DFT results

- K3BiPu2S6 in C2/m, no. 12: r2SCAN+rVV10 field gradient Vzz (Bi) -7.11 ×10²¹ V/m², field gradient's asymmetry (Bi) 0.04, quadrupole coupling size (Bi) 72.6 MHz, highest NQR line (Bi) 12.1 MHz
- Tl2GaF8 in C2/m, no. 12: r²SCAN resistivity times mean free path along worst axis 109 ×10⁻¹⁶ Ω m²
- Hf3TiFe4 in P4/mmm: r²SCAN plasma frequency 3.14 eV, rms Fermi velocity 5.01 ×10⁵ m/s, resistivity times mean free path 26.0 ×10⁻¹⁶ Ω m², lowest plasma frequency 2.70 eV, highest plasma frequency 3.34 eV, resistivity times mean free path along best axis 22.8 ×10⁻¹⁶ Ω m²
- La2Ru12P7 in P-6, no. 174: r²SCAN (remark: metallic, and in good metals electrons carry most of the heat) bulk over shear modulus 2.13, longitudinal sound speed 6.30 km/s, transverse sound speed 3.38 km/s, mean sound speed 3.78 km/s, Debye temperature 460 K, minimum lattice thermal conductivity 1.2 W/(m K)
- RbFeSeS in C2/m, no. 12: r2SCAN+rVV10 electron density of states mass 11 m_e, effective density of conduction states at 300 K 9.2e+20 per cm³, distance to the next conduction band of its spin 0.00 eV, hole mass 1.2 m_e, hole density of states mass 1.9 m_e, effective density of valence states at 300 K 6.4e+19 per cm³
- LaSe3 in Cmcm: r2SCAN+rVV10 reflectance (450 nm) 37 %, reflectance (550 nm) 64 %, reflectance (633 nm) 68 %, reflectance (650 nm) 68 %
- CaYIr2Ge4 in Immm, no. 71: r²SCAN reflectance (450 nm) 43 %, reflectance (550 nm) 43 %, reflectance (633 nm) 47 %, reflectance (650 nm) 47 %
- CsPaSb2 in R-3m, no. 166, Sb-121 Moessbauer spectrometry: r2SCAN+rVV10 isomer shift against InSb (Sb) 0.50 mm/s, quadrupole coupling (Sb) -2.25 mm/s, field gradient Vzz (Sb) 5.13 ×10²¹ V/m², field gradient's asymmetry (Sb) 0.00